DFT results

- TaSn4Se10 in P-3m1: HISS (remark: doubtful: the cell's symmetry or starting geometry may have kept it from a lower structure) mean density of states in a window of roughly ±0.4 eV centred on EF 0.168 states/eV per atom
- trigonal Au4Ga3Sn3 in P3m1, neutral V_Sn defect (site 3 of 3), cell size N_atoms = 40: r2SCAN mean density of states in a window of roughly ±0.4 eV centred on EF 0.335 states/eV per atom
- tetragonal BaSr2Zn in P4mm, neutral V_Sr defect (12-fold site), cell size N_atoms = 32: r²SCAN+SOC mean density of states in a window of roughly ±0.4 eV centred on EF 1.046 states/eV per atom
- NbTi3O8 in Pmm2, neutral Ti vacancy (site 2 of 3), 24-atom cell: rev-vdW-DF2 (remark: doubtful: a missing or small moment may come from starting with too little spin, or none) mean density of states in a window of roughly ±0.4 eV centred on EF 0.669 states/eV per atom
- tetragonal GeHf2 in I4/mcm, Re_Hf defect, site fraction 1/16: SOGGA11 mean density of states in a window of roughly ±0.4 eV centred on EF 0.444 states/eV per atom
- rhombohedral BBa2Pt6Sb in R-3m, neutral V_Pt defect, cell size N_atoms = 30: HSE06 mean density of states in a window of roughly ±0.4 eV centred on EF 0.352 states/eV per atom
- cubic Ag3Sn in Pm-3m, Au_Ag defect, site fraction 1/24: HISS (remark: doubtful) mean density of states in a window of roughly ±0.4 eV centred on EF 0.240 states/eV per atom
- tetragonal RuTa2W2 in I4/mmm, neutral Ru_Ta defect, cell size N_atoms = 25: HSE06 mean density of states in a window of roughly ±0.4 eV centred on EF 0.457 states/eV per atom
- Sc3Ir2Zn in P4/mmm, neutral Ir-on-Sc antisite (14-fold site), 24-atom cell: r2SCAN mean density of states in a window of roughly ±0.4 eV centred on EF 0.398 states/eV per atom
- triclinic Au3Cu7Ga4 in P-1, neutral V_Cu defect (next to 1 Au, 6 Cu and 4 Ga), cell size N_atoms = 28: HSE06 mean density of states in a window of roughly ±0.4 eV centred on EF 0.241 states/eV per atom
- tetragonal AgMg2Ni in P4/mmm, Au_Ag defect, site fraction 1/8: HSE12s mean density of states in a window of roughly ±0.4 eV centred on EF 0.320 states/eV per atom
- tetragonal Nb2Pd in P4/nmm, Cu_Pd defect, site fraction 1/8: HSE06 mean density of states in a window of roughly ±0.4 eV centred on EF 0.654 states/eV per atom
- monoclinic GaPdY2 in P21/m, neutral V_Y defect (next to 4 Ga and 3 Pd), cell size N_atoms = 32: HSE06 mean density of states in a window of roughly ±0.4 eV centred on EF 0.552 states/eV per atom
- hexagonal OZr, Zn_Zr defect (6-fold site), site fraction 1/18: r2SCAN mean density of states in a window of roughly ±0.4 eV centred on EF 0.246 states/eV per atom
- tetragonal Cu2MoPt9 in P4/mmm, neutral Pt_Cu defect, cell size N_atoms = 48: r2SCAN mean density of states in a window of roughly ±0.4 eV centred on EF 0.952 states/eV per atom
- hexagonal Ge2InLa6 in P-62m: vdW-DF-C09 mean density of states in a window of roughly ±0.4 eV centred on EF 1.145 states/eV per atom
- Zr4CuP in P4/mcc, C substituting for P, 1 in 4: HISS mean density of states in a window of roughly ±0.4 eV centred on EF 0.679 states/eV per atom
- AlB2-type B2Mo: HSE06 mean density of states in a window of roughly ±0.4 eV centred on EF 0.410 states/eV per atom
- TaNb4VN6 in R3, neutral Nb vacancy (site 2 of 2), 48-atom cell: PBEsol mean density of states in a window of roughly ±0.4 eV centred on EF 0.303 states/eV per atom
- triclinic AsIn7N6 in P1, neutral V_N defect (site 3 of 6), cell size N_atoms = 28: HSE06 mean density of states in a window of roughly ±0.4 eV centred on EF 0.128 states/eV per atom
- tetragonal MgSc2Sn in P4/mmm, Sb_Sn defect, site fraction 1/8: vdW-DF-C09 mean density of states in a window of roughly ±0.4 eV centred on EF 0.984 states/eV per atom
- Rh in Fm-3m, neutral Rh vacancy, 27-atom cell: r2SCAN mean density of states in a window of roughly ±0.4 eV centred on EF 1.422 states/eV per atom
- Ca3Cu2O5 in Immm, F substituting for O (site 3 of 3), 20% F: LDA mean density of states in a window of roughly ±0.4 eV centred on EF 0.156 states/eV per atom
- tetragonal Nb2VW in P4/mmm, Zr_V defect, site fraction 1/8: vdW-DF3-opt2 (remark: not the ground state; doubtful) mean density of states in a window of roughly ±0.4 eV centred on EF 1.222 states/eV per atom
- orthorhombic CoRh2W in Ama2, neutral W_Co defect, cell size N_atoms = 32: HSE06 mean density of states in a window of roughly ±0.4 eV centred on EF 0.389 states/eV per atom, spin polarization around the Fermi energy 4.70 %, largest atomic spin magnetic moment 1.989 Bohr magnetons
- Ge3C4 in Cm, P substituting for Ge (site 4 of 6), 1 in 18: r2SCAN mean density of states in a window of roughly ±0.4 eV centred on EF 0.144 states/eV per atom
- TiTaMo2Al8 in Imm2, neutral Al vacancy (next to 8 Al, 2 Mo, 1 Ta and 1 Ti), 36-atom cell: r2SCAN mean density of states in a window of roughly ±0.4 eV centred on EF 0.524 states/eV per atom
- tetragonal Ba3Ga2 in P4/mbm, neutral Ga_i defect, cell size N_atoms = 30: r2SCAN mean density of states in a window of roughly ±0.4 eV centred on EF 1.031 states/eV per atom
- tetragonal Au3Ni in P4/mmm, Li_Au defect (next to 12 Au), site fraction 1/24: r²SCAN+SOC mean density of states in a window of roughly ±0.4 eV centred on EF 0.823 states/eV per atom
- TaWNb2Si4P4 in I4mm: PBEsol mean density of states in a window of roughly ±0.4 eV centred on EF 0.239 states/eV per atom, Voigt–Reuss–Hill shear modulus 123.1 GPa, VRH-averaged elastic modulus E 304.6 GPa, max. Γ phonon freq. (computed cell) 535.3 cm^-1, enthalpy of mixing ΔH_mix from the P4mm end members TaNbSi2P2 and WNbSi2P2 -6.585 meV atom⁻¹, VRH Poisson's ratio 0.237
- tetragonal CoGa5 in I4/mcm: mBEEF mean density of states in a window of roughly ±0.4 eV centred on EF 0.336 states/eV per atom
- monoclinic Au4In5Sn3 in Cm, Ga_In defect (site 3 of 5), site fraction 1/15: r2SCAN mean density of states in a window of roughly ±0.4 eV centred on EF 0.324 states/eV per atom